Simulation summary

the reaction Ru(acac)2(CO)2* + O* → Ru(CH3C(O)CHC(CH2)O)(acac)(CO)2* + OH* on Ru(10-11), acac: acetylacetonate
functional: optB88-vdW//rev-vdW-DF2
remark: the same calculation in rev-vdW-DF2 missed its lab check
activation energy Ea (reference: reactants adsorbed separately): 1.12 eV

C at the Σ9 (114)[1-10] symmetric tilt grain boundary in fcc Ir, interstitial, 3.19 solute atoms per nm²
functional: LAK + Landauer transport
remark: the same calculation in r2SCAN missed its lab check on pure metals' clean boundaries; a lower structure may exist; may not be converged
added area-specific resistance vs. the undoped boundary: 0.082 fΩ m²
ASR (area-specific resistance): 0.652 fΩ m²
mean electron reflectivity: 56.8 %
G/A (Landauer): 0.8719 ×10¹⁵ S/m²

pristine (111) facet of Ag, ordered monolayer of the phosphonic acid C8H19O3P (R-PO(OH)2 → RPO3* + H2, R = octyl)
functional: r2SCAN+rVV10 on rev-vdW-DF2 geometries
remark: not checked against measurements; a small difference, which magnifies errors
incremental reaction energy per added molecule (3.47 → 3.97 nm⁻², negative if exothermic): 0.6 eV
incremental reaction energy per added molecule (3.97 → 4.63 nm⁻², negative if exothermic): -0.1 eV

ordered Hf0.5Zr0.5O2 (Pc, No. 7), Al-W pair (Al_Zr–W_Hf), polar orthorhombic phase, Hf and Zr in alternate (001) planes, charge -1, spin 1, about C1 symmetry, nucleus: Hf with 7 O at 2.05 to 2.24 Å, 3.46 Å from the atom with the most spin
functional: DFT-HSE06
∫(ρ↑ − ρ↓) dV over the atom's Voronoi cell: 0.003 electrons
d-orbital spin population in the atom's PAW sphere: 0.002 electrons

rhombohedral BaTiO3 (R3m, No. 160), Co atom occupying a Ba lattice site (Co_Ba), Δμi = 0 for all elements, relative to the elemental phases
functional: DFT-HSE06
remark: a hybrid suits this metal reservoir poorly; not checked against measurements
formation energy ΔEf with the Fermi level at the center of the bandgap: 4.74 eV
lowest-formation-energy charge state at midgap: 0.00 e
E_form at the VBM (q = +3): 1.33 eV
E_form at the VBM (q = 0): 4.74 eV
E_form at the VBM (q = -1): 8.60 eV

hydroxylated α-Al2O3 (0001) facet with bridge-bonded OH at a surface concentration of 15.3/nm², N atom (bonded to C and Ta; accepting an H bond from O) of intact adsorbed Ta(NtBu)(NMe2)3, adsorption density 0.73 nm⁻²
functional: r2SCAN on r2SCAN+rVV10 geometries
Bader charge on N in the ground state: -1.29 e
net Bader charge of the core-ionized nitrogen atom, core-hole charge included: -1.15 e
Bader electrons gained by the adsorbate upon core-hole creation (overestimates the charge transfer): 0.12

Si–N bond-breaking reaction in the etching of SiCN by aqueous HF2⁻ with NH4⁺, modeled by the Si(CH3)(OH)2-NHSiH3 cluster, associative reaction path, 1 M etchant as a preformed complex, 3 added explicit waters
functional: r2SCAN-D4/SMD//B3LYP-D4
remark: this method missed its lab check; the change with temperature is unreliable; ωB97M-V's Si-N barriers are far below those from measured etch rates
log10(k_Eyring/s⁻¹) per bond at 80 °C with 1 mol/L pre-associated etchant: 3.2

aqueous-phase Ga–N bond scission by HF + H3O⁺ in the GaN model cluster GaF2(H2O)-NHGa(OH)2(H2O), extra explicit H2O: 3, etchant: 1 mol/L, preassociated, pathway: metal binds incoming ligand first
functional: ωB97M-V/SMD//B3LYP-D4
remark: this method missed its lab check; the metal has fewer neighbors than in many solids, so may react far more easily than its film; the metal may hold too few waters; ωB97M-V's barriers on metals are below measured ones; forms with a further bridge, which can be much lower, were left out
gas-phase electronic term ΔE‡_gas of the Gibbs energy of activation at 25 °C: 80.6 kJ mol⁻¹
implicit solvation contribution to the free energy barrier at 25 °C: -10.9 kJ mol⁻¹
contribution of the zero-point energy change to the free energy of activation at 25 °C: -7.9 kJ mol⁻¹
thermal contribution to the activation enthalpy (excluding zero-point energy) at 25 °C: 0.6 kJ mol⁻¹
entropic barrier −TΔS‡ at 25 °C: -1.9 kJ mol⁻¹

Rh interstitial in a-La2O3, total charge +1, sample mean over the set of cells
functional: PBEsol on r2SCAN geometries
remark: not checked against measurements; a learned potential made the glass; a lower path may be missing; the glass settles at the lowest site, which raises the barrier
barrier to diffuse 10 Å from its lowest-energy site: 2.70 eV

α-cristobalite SiO2(101) with a single-silanol surface concentration of 4.9 × 10¹⁴ cm⁻², reaction O-Y(C5H5)2* + H2O → O-Y(C5H5)(OH)* + CpH (co-reactant's ligand exchange; following O-H* + YCp3 → O-Y(C5H5)2* + CpH; the grafted Y is bonded to one O and one OH of the surface), in-plane supercell area of 1.63 nm²
functional: rev-vdW-DF2//r2SCAN+rVV10
remark: r2SCAN+rVV10 missed its lab check on barriers; the path ends above the lowest product, and the step's own rise may be far lower
effective barrier with desorption included (largest climb from any state to a later one along the reaction path): 1.66 eV

N(CH3)2(ads) → CH3NCH2(ads) + H(ads) on Al3Ta(110) (Al termination, Al precoverage 17.2 nm⁻²), in-plane cell area 1.4 nm²
functional: harmonic transition-state theory on RPBE//rev-vdW-DF2
remark: the surface itself rearranges; the barrier may be too high, as the path starts above the reactants' lowest state; the saddle has no imaginary mode on a rigid slab
log10(k_rev/s⁻¹) at 300 °C, per site at unit coverages: 8.4

the reaction Al(C2H5)3* → Al(C2H5)2* + C2H5* on Al/Rh-terminated RhAl(110) precovered with 5.9 Cl per nm², 1.01 nm² cell
functional: r2SCAN+rVV10//rev-vdW-DF2
remark: the same calculation in rev-vdW-DF2 missed its lab check on clean surfaces' barriers; the saddle has no imaginary mode on a rigid slab; the layer rearranges into a higher form than its reference, and a lower one may exist; any barrier to entering the layer is left out
ETS relative to the gas-phase reactant: -0.76 eV

a-In–Ga–Zn–O with cation ratio In:Ga:Zn = 1:1:2, H atom (neighbours Zn at 1.61 Å (which has 3 O), Zn at 2.21 Å (4 O), In at 2.34 Å (6 O); nearest O at 2.34 and 2.52 Å) at an O vacancy with one H 4.3 Å away (charge 0; as H on metal; the missing O was bonded to 2 In and 2 Zn; the metals nearest to the vacant site are Zn at 1.9 Å, In at 2.1 Å, Zn at 2.2 Å, Zn at 2.6 Å and Zn at 3.2 Å)
functional: DFT-r2SCAN
remark: not checked against measurements; a learned potential made the glass; it may ionize in a larger cell; this form is never the stable one in HSE06
¹H Fermi contact hyperfine coupling: 34.4 MHz
weakest principal hyperfine coupling to the hydrogen-1 nucleus: 33.6 MHz
intermediate-magnitude principal value of the ¹H hyperfine tensor: 33.8 MHz
principal hyperfine parameter Aii of ¹H (largest in magnitude): 35.9 MHz

w-AlN, Sb atom occupying a N lattice site (Sb_N), net spin moment: 0 μB for charge +6, 1 μB for charge +5
functional: DD-r2SCAN
remark: one charge is never the lowest (negative U); an unsure charge correction; such barriers missed their lab check, and real ones can be far lower
classical activation energy for hole capture at charge +5, from the CC diagram: 0.01 eV
non-radiative hole-capture barrier by Marcus theory, starting from charge state +5: 0.01 eV

m-WO3(001) (clean), reaction AlMe3 → AlMe2* + Me* (dissociative adsorption), A = 1.08 nm² per surface cell
functional: RPBE//r2SCAN+rVV10
remark: not checked against measurements
product energy referenced to the separated reactants: 1.28 eV

h-BN (P63/mmc), Mg on B's site next to O on N's site, at the measured lattice, charge +1, spin 1/2, about Cs symmetry
functional: DFT-HSE06
total boron spin population: 0.03 electrons
total magnesium spin population: 0.00 electrons
total nitrogen spin population: 0.98 electrons
total oxygen spin population: 0.00 electrons

single Al-for-Ta substitution 0.6 Å deep in the N-terminated ε-TaN(10-11) slab
functional: r2SCAN+rVV10 on rescaled rev-vdW-DF2 geometries
remark: the same calculation in rev-vdW-DF2 missed its lab check on pure metals
energy to replace one tantalum atom with aluminum using the elemental solids as reservoirs: 0.34 eV
segregation energy E_seg with respect to the same type of site at a depth of 3.7 Å (negative if this site is favoured): -1.61 eV

gaseous LaCl3(py), name: trichloro(pyridine)lanthanum
functional: ωB97M-V//ωB97X-D3(BJ)
energy of the optimised cation relative to the vertically ionised molecule: -1.15 eV
negative-ion energy change on relaxing from the neutral's geometry: -0.50 eV

Si2N2O (Cmc21), Sb on Si's site, net spin 1 μB at charge -2 and 0 μB at charge -3, in a metastable form at charge -3
functional: DD-r2SCAN
remark: one charge is never the lowest (negative U); the same atoms are lower as another defect; such barriers missed their lab check, and real ones can be far lower
electron capture barrier Eb (classical, CCD, initial charge state q = -2): 0.00 eV
Marcus-theory energy barrier to electron capture, initial charge -2: 0.00 eV

an O vacancy with added H near the interface of amorphous HfO2 on monolayer WS2, 1.1 Å into the amorphous HfO2 from interface 1
functional: HSE06+D3(BJ)
remark: one site in one model
net spin magnetic moment in charge state +1: 0.00 μB
d_min of the H atom (bond to Hf, q = +1): 2.000 angstrom
net atomic charge on the H atom from IAO population analysis, charge state +1: -0.33 e

N diffusion along the coherent interface of Ir(111) with Ru(0001), domain matching at 1:1 surface unit cells, 0° twist, Ru carrying strains of 0.5% and 0.5%
functional: DFT-r2SCAN
remark: this method missed its lab check; an idealized interface
N_i migration barrier, [-101] direction: 1.68 eV
N_i migration barrier, [1-21] direction: 1.68 eV

regular Sn-Al bond with added F near the interface of amorphous Al2O3 on SnO(001), within SnO, 0.7 Å from interface no. 1
functional: HSE06+D3(BJ)
remark: one site in one model; the passivant doesn't stay bonded at the defect; not checked against measurements
passivation reaction energy relative to F2 molecules, with the Fermi level at SnO midgap (negative if exothermic): -3.56 eV
passivation energy ΔE_pass with HF as precursor and 1/2 H2 as by-product (negative = exothermic), EF at midgap of SnO: -0.66 eV

monoclinic HfO2 (P21/c), Ba on Hf's site next to W on Hf's site, charge +1, spin 1/2, about C1 symmetry, nucleus: Hf with 7 O at 1.97 to 2.62 Å, 2.25 Å from the atom with the most spin
functional: r2SCAN on HSE06 geometries
remark: a lower, rearranged state exists; the isotropic part lacks core polarization
isotropic component of the ¹⁷⁷Hf hyperfine tensor: -21.7 MHz
¹⁷⁷Hf anisotropic hyperfine parameter b (A∥ = a + 2b): 0.48 MHz

the reaction Hf(MeCp)2(NH2)* → Hf(MeCp)2(NH)* + H* on Hf/N-terminated HfN(100)
functional: RPBE//rev-vdW-DF2
remark: this method puts whole depositions too far uphill; an adsorbate's ring lies on the surface, and has nearly left its metal
reaction energy relative to isolated adsorbed species, without coadsorbate interactions: -0.55 eV

hydroxylated monoclinic ZrO2(-111), with 4.5 bridging OH per nm², surface Zr atom (bonded to 6 O, and to N of the adsorbate; 1.4 Å below the adsorbate-free surface's top heavy atom; one of 2 alike) beside intact adsorbed Hf(NEtMe)4, coverage 0.75 per nm²
functional: PBEsol ΔSCF on r2SCAN+rVV10 geometries
remark: its lab check passed, but had no case like this; its calibration, in a metal, may not carry over; at best metastable, as a reacted form is lower; a bond of the surface opens; less sure for a transition metal in a compound
Zr 3d5/2 core-level binding energy (CLBE, from the surface's pre-adsorption vacuum level, aligned to one measured peak): 185.76 eV

a-In–Ga–Zn–O with cation ratio In:Ga:Zn = 2:3:1, O atom (bonded to 2 In and 1 Zn; 2.91 Å from the defect) at an O vacancy (charge 0; the missing O was bonded to 3 In; nearest metals In at 1.4 Å, In at 2.1 Å, In at 2.2 Å, Ga at 3.1 Å and Zn at 3.3 Å)
functional: LAK on r2SCAN geometries
remark: such values missed their lab check; a learned potential made the glass
¹⁷O QCC (C_Q): 4.77 MHz

the reaction ScI* + H* → Sc* + HI* on Sc/Si-terminated ScSi(010) (axes c < a < b)
functional: rev-vdW-DF2
remark: this method missed its lab check; a lower minimum lies just before the saddle; the saddle is mainly another motion than the bond's breaking
activation energy Ea (reference: reactants adsorbed separately): 2.80 eV

amorphous ternary oxide containing indium and zinc in a mole ratio of 1 to 5, O atom (of a hydroxyl; neighbours Zn at 2.01 Å (which has 4 O), Zn at 2.14 Å (4 O), In at 2.49 Å (6 O); H at 0.976 Å; 0.98 Å from the defect) at interstitial H (charge +1; as a hydroxyl; nearest metals Zn at 2.4 Å, Zn at 2.4 Å, Zn at 2.6 Å, Zn at 2.6 Å and In at 2.7 Å), 1 eV broadening, energies calibrated against the measured ZnO peak
functional: LAK with a full core hole on r2SCAN geometries
remark: not checked against measurements; a learned potential made the glass
O K-edge XAS peak cross-section (1st of 2 peaks): 1.73 Mb
O K-edge absorption cross section at the 2nd of 2 peaks: 0.40 Mb

hydroxylated hexagonal La2O3(0001) surface at a coverage of 10.0 OH nm⁻², F atom (in F5W; bonded to W, and to La of the surface) of the adsorbed product of the step O-H* + WF6 → O-WF5* + HF, adsorption density 0.83 nm⁻²
functional: PBEsol ΔSCF on r2SCAN+rVV10 geometries
remark: its lab check passed, but had no case like this; one of several forms of this termination; the surface is metastable, as it has a lower form; the product may have lower forms; a little less sure, as it converged slowly
F 1s core-level binding energy (CLBE, from the surface's pre-adsorption vacuum level, aligned to one measured peak): 687.66 eV

amorphous ternary oxide containing gallium and zinc in a mole ratio of 2 to 1, O atom (bonded to 3 Ga at 1.82 to 1.99 Å), defect-free, melt-quenched sample 3
functional: r2SCAN with semicore states
remark: such values missed their lab check; a learned potential made the glass
¹⁷O QCC (C_Q): 5.50 MHz

wurtzite-type GaN with zinc substituted on 16.7% and titanium on 16.7% of the cation sites, (0001) film, -2% biaxial strain, Ga32Zn8Ti8N48 SQS cell, homogeneous polarization switching via the h-BN-like structure
functional: DFT-PBEsol
remark: not checked against measurements
polarisation switching barrier: 489.3 meV per formula unit
energy difference between the reversed and initial states at fixed dopant positions: -0.2 meV per formula unit
Ps along c (ΔP/2): 138.6 μC/cm2

monoclinic Ga2O3, Hf-Li pair (Hf_Ga–Li_Ga), ground-state configuration in each charge state
functional: DD-r2SCAN
remark: its two charges lie on unlike sites or axes; not checked against measurements
(0/+) charge transition level above the VBM: 1.66 eV
pressure dependence of the (+1/0) level above EV, d(ET − EV)/dP: 3 meV/GPa
pressure coefficient of EC − ε(+1/0): 42 meV/GPa